crystal; symmetry; functional; result
CeRhSi2; Cmcm; r2SCAN meta-GGA; "D_calc 6.71 g/cc; energy above the lowest-energy combination of other phases 10 meV/atom; energy of cohesion 5.66 eV per atom; total DOS at the Fermi energy 0.91 per eV per atom"
LiYSe2; R-3m; r2SCAN meta-GGA; mean atomic volume 23.2 A^3/atom